{"compound": "4H-SiC", "space_group": "P63mc", "system": "Ir on Si's site, 4H polytype, charge -2, spin 3/2, on the hexagonal site of Si, about C3v symmetry, nucleus: Ir with 4 C at 2.06 to 2.08 Å, part of the defect and with the most spin", "method": "DFT-HSE06", "remark": "transition-metal guests' couplings missed their lab check; much of the isotropic part may be the PAW potential's error; the PAW potential made test molecules' isotropic parts too large; the orbital term is left out, and may be large; the isotropic part lacks core polarization; in a test radical the isotropic part was over 25% off the all-electron value", "principal ¹⁹³Ir hyperfine value (smallest in size) [MHz]": -27.8, "principal ¹⁹³Ir hyperfine value (middle in size) [MHz]": -27.8, "principal ¹⁹³Ir hyperfine value (largest in size) [MHz]": -30.2}